Calculated properties

Calculations on Ti2SiAsTe2 (space group P-4m2) with rVV10 yield an elastic constant C33 of 48.24 GPa, an elastic constant C44 of 16.07 GPa and a Poisson's ratio (Hill average) of 0.244.
With LAK, we obtain for Be2Zn3Se5 (space group R3m) (remark: doubtful: it includes the strain energy of another functional's geometry) a formation energy of -0.84 eV per atom.
With DFT-PBEsol, we obtain for Cd3ZnSe3Te (space group Cm) (pressure: 3 GPa) a calculated smallest direct gap of 0.494 eV.
Calculations on HfCrPt4 (space group Pmmm) with PET-OMat-S (machine-learned potential) (remark: not the ground state) yield a shear modulus (Hill average) of 80.29 GPa, a Young's modulus (Hill average) of 213.8 GPa, a Poisson's ratio (Hill average) of 0.332, a longitudinal speed of sound in a polycrystal of 4.264 km/s, a transverse speed of sound in a polycrystal of 2.141 km/s and an elastic Debye temperature of 283.9 K.
With DFT-HSE06, we obtain for Sn5C4Ge (space group Cm) a calculated band gap of 0.00 eV.
With Stillinger-Weber (force field), we obtain for Cd5HgTe6 (space group P3m1) a lowest optical phonon at the zone centre (negative if imaginary) of 23.29 cm⁻¹.
Calculations on SrCaO4 (space group P2/c) with DFT (LDA) yield a volume of 13.1 Å³ per atom.
Calculations on V2Pd (space group P4/nmm) with DFT-PBEsol yield a volume of 13.5 Å³ per atom.